Simulation summary

compound  space group  case  functional  remark  result
Mo1 N2 W2 Zr1 (1 1 0) surface  #99  8.5 Å slab  r2SCAN  -  mean NN distance 2.155 Å; slab thickness d between the centres of the outermost atoms 6.990 Å; closest atom–atom distance 2.010 Å
Ir1 Mn1 Nb1 Ru1 (1 1 0) surface  #216  6.5 Å slab  PBEsol  -  mean NN distance 2.593 Å; slab thickness d between the centres of the outermost atoms 4.635 Å; closest atom–atom distance 2.514 Å
Al1 Ga1 S1 Se2 (0 1 0) surface  #9  5.7 Å slab  PBEsol  -  CBM depth below vacuum 4.28 eV
Fe3 Ni1  #166  -  PBEsol+DMFT  -  max. long-lived d moment (PM state) 2.061 Bohr magnetons; largest instantaneous d-electron local moment 2.492 Bohr magnetons
Al3 C3 Lu1  #194  V_{Lu}^{0} center, 56-atom supercell, elemental reference states  HSE06  doubtful: it includes the strain energy of another functional's geometry  defect formation energy 7.78 eV
Ag2 Pd5 Zr1  #139  -  EV93  -  near-Fermi-level density of states (DOS, window half-width ≈ 0.2 eV) 0.348 states/eV per atom
Co5 Si3  #65  -  r2SCAN  -  near-Fermi-level density of states (DOS, window half-width ≈ 0.4 eV) 0.523 states/eV per atom; spin polarization P close to the Fermi level -1.07 %; largest local spin magnetic moment μ_spin 1.002 Bohr magnetons
Sr4LiAg3Te4F4  I-42m  -  PET-MAD-S 1.6 (machine-learned potential)  -  formation energy from the elements -2.28 eV atom⁻¹
Ga3 Pt4 Si1 Sr2  #21  Zn_{Ga} center (4-fold site), substituted fraction x = 1/9  MACE-MPA-0 (machine-learned potential)  doubtful: it relaxed to a cell whose proportions differ from the given one's by over 8%  ΔE_sub 0.27 eV
Pd7 Sc3  #2  Zn_{Pd} center (site 4 of 4), substituted fraction x = 1/21  MACE-MPA-0 (machine-learned potential)  -  ΔE_sub 0.24 eV
ordered Ta0.5Nb0.5MoS4  #25  Fe_{Nb} center, substituted fraction x = 1/4  r2SCAN  -  near-Fermi-level density of states (DOS, window half-width ≈ 0.4 eV) 0.233 states/eV per atom
Ba2 Na1 O9 Ta3  #164  V_{O}^{0} center (5-fold site), 30-atom supercell, elemental reference states  MACE-MPA-0 (machine-learned potential)  -  defect formation energy 6.01 eV
C1 Ge4 Sn1 (0 1 0) surface  #8  7.6 Å slab  r2SCAN  -  surface energy per unit area 0.83 J m⁻²
Be1 Te8 Zn7  #38  Al_{Zn} center (site 1 of 4), substituted fraction x = 1/14  HSE06  -  calculated widest band gap in the vicinity of the Fermi level 2.147 eV; calculated energy separation between the highest filled and lowest empty states 0.000 eV
Au1 Pt2 Sn4  #166  In_{Sn} center (6-fold site), substituted fraction x = 1/16  r2SCAN  -  near-Fermi-level density of states (DOS, window half-width ≈ 0.4 eV) 0.324 states/eV per atom
TiMoSiGe  Pmm2  In substituting for Ge, 1 in 8  r2SCAN+SOC  -  near-Fermi-level density of states (DOS, window half-width ≈ 0.4 eV) 0.626 states/eV per atom
Sc4IrCo2  R-3m  (0001) surface, 14.2 Å film  PET-OMat-S (machine-learned potential)  -  surface energy per unit area 0.88 J m⁻²
Au1 Ir2 Te4  #227  P_{Te} center, substituted fraction x = 1/32  r2SCAN  -  ΔE_sub 0.31 eV
Cs3 O4 Re1  #121  -  PBEsol  -  bulk elastic modulus 29 GPa
I6 K1 Na2 Sc1  #146  V_{I}^{0} center (site 2 of 2), supercell of 30 atoms  r2SCAN  -  cell spin magnetic moment 1 Bohr magnetons; largest local spin magnetic moment μ_spin 0.619 Bohr magnetons
Fe2 Mn1 Ni1 (11-20) surface  #156  4.9 Å slab  PBEsol  doubtful  magnetization M 1.61 μ_B/atom
Pt1 Rh1 W1  #107  -  r2SCAN  -  calculated Eg 0.00 eV
TiV2MoSi2  Pm  -  r2SCAN  -  lattice parameter a 4.249 Å; b-axis lattice constant 3.280 Å; lattice constant c 6.330 Å; density 6.026 g/cm3; mean NN distance 2.504 Å; mean bond length at the Mo site for 14-fold coordination 2.822 Å
B4 Ti3  #12  Cd_{Ti} center (7-fold site), substituted fraction x = 1/15  r2SCAN  -  lattice parameter a 4.465 Å; b-axis lattice constant 13.79 Å; lattice constant c 3.040 Å; ⟨d⟩ from the doped site to its 7 NNs 2.475 Å; ΔV/V (per-atom volumes) 1.123 %
Ge2 Ni9 Pb1  #164  -  PBEsol  doubtful: the average over energy may be far from the value at the Fermi level itself, and can even change the other way  near-Fermi-level density of states (DOS, window half-width ≈ 0.4 eV) 0.776 states/eV per atom
InTe  Fm-3m  -  MGGAC  -  near-Fermi-level density of states (DOS, window half-width ≈ 0.4 eV) 0.426 states/eV per atom
ordered Ge0.125Si0.875  #160  V_{Si}^{0} center (site 7 of 14), Ge-rich environment, 48 atoms per supercell  MACE-MPA-0 (machine-learned potential)  doubtful: a label or description may not fit the structure that was computed  defect formation energy 2.11 eV
ordered PbS0.5Te0.375Se0.125  -  2D sheet  HSE06@PBE  doubtful  CBM depth below vacuum 2.88 eV
Ag1 Co1 Zr4 (1 1 0) surface  #123  6.8 Å slab  HSE06  doubtful: the cells may be in different spin or electronic states, so their differences needn't come from the stated change  magnetization M 0.20 μ_B/atom
24R-SiC  -  Be_{Si} center (site 4 of 8), doped with 12.5% beryllium  B1WC  -  calculated energy separation between the highest filled and lowest empty states 0.000 eV
Al1 Sc1 Zr2  #123  V_{Zr}^{0} center, 32-atom supercell, elemental reference states  HSE06  doubtful: it includes the strain energy of another functional's geometry  defect formation energy 1.78 eV
Sc4CNO2  I4/mmm  -  PBEsol  -  near-Fermi-level density of states (DOS, window half-width ≈ 0.2 eV) 0.185 states/eV per atom; GH 150.8 GPa; Young's modulus (Voigt–Reuss–Hill average) 360.0 GPa; C11 401.4 GPa; C12 91.02 GPa; C13 85.28 GPa